Computed values

crystal  symmetry  case  functional  remark  electron work function [eV]
Ti-Au-Cu compound TiAu2Cu  P4/mmm, No. 123  (110) facet, t_film = 4.2 Å  HSE06 hybrid DFT  doubtful  4.35
Ru2Co3  C2/m  (100) surface, 7.2 Å film  r2SCAN meta-GGA  -  4.61
Sr-Ca compound Sr3Ca4  -  film, in (101) orientation,, ~9 Å thick ({710} of the parent cubic lattice)  rev-vdW-DF2  -  2.60
Ti-Ir-Pd-Cu compound TiIrPdCu  F-43m, No. 216  (110) facet, t_film = 6.4 Å  r2SCAN meta-GGA  -  4.62
cerium silicide (Ce2Si7)  Cmmm, No. 65  (110) facet, t_film = 11.4 Å  HSE06 hybrid DFT  -  4.29
strontium tin antimonide (Sr2SnSb2)  P4/mbm, No. 127  (100) facet, t_film = 8.2 Å  HSEsol+SOC  -  2.69
Co-Pd compound Co5Pd2  C2/m, No. 12  (100) facet, t_film = 8.4 Å  DFT (PBEsol)  -  4.78
(100) CuAl2-type Ta2Ni surface  -  t_film = 12.3 Å  r2SCAN meta-GGA  -  3.65
L12 AgCu3  Pm-3m  (111) surface, 8.6 Å film  rev-vdW-DF2  -  4.93
Zr3Ta2C5  -  (100) film, about 14 Å thick ({211} on the underlying cubic axes), with Mo for the outermost Ta  r2SCAN meta-GGA  -  4.70
MgIr2Zn6  -  (11-20) film, about 7 Å thick ({10-10} on the underlying hexagonal axes)  HISS+SOC  -  4.08
V3Ru  Cmcm  (001) surface, 10.4 Å film  r2SCAN meta-GGA  -  4.67
MoCr4  I4/m  (101) surface, 10.6 Å film  DFT (PBEsol)  -  4.20
TaNb9  P4/mmm  (110) surface, 9.2 Å film  DFT (PBEsol)  -  4.65
calcium zirconium nitride (CaZr5N6)  C2/m, No. 12  (010) facet, t_film = 4.9 Å  r2SCAN+SOC  -  2.95
Co2AlSi2  P-3m1  (10-10) surface, 13.5 Å film  HSE06 hybrid DFT  -  4.63
iridium nickel selenide (IrNi3Se8)  P-3m1, No. 164  2D sheet, 2 layers thick  vdW-DF-cx  -  5.31
Mg4Cu2Zn  R-3m  (0001) surface, 21.1 Å film  DFT (PBEsol)  -  3.35
BaYIn2  P4/mmm  (110) surface, 8.3 Å film  GAM  -  2.97
ordered Hf0.5Zr0.5Se1.5Te0.5  C2/m, No. 12  2D sheet, 3 layers thick  DFT-LDA  doubtful  5.43
rubidium manganese copper telluride (Rb2MnCu2Te4)  -  film, in (110) orientation,, approximately 8 Å thick, indexed in the ordered unit cell, with Se on the outermost Te sites  r2SCAN meta-GGA  -  4.25
(100) KNi2Sb2P2 surface  Immm, No. 71  t_film = 9.4 Å  r2SCAN meta-GGA  -  3.81
SrMg5In2  Immm  (010) surface, 13.0 Å film  HSEsol  -  3.56
Sc-Pd-Ga compound ScPdGa  -  film, in (001) orientation,, t ≈ 8 Å, outermost Ga atoms replaced with Si  r2SCAN meta-GGA  -  4.39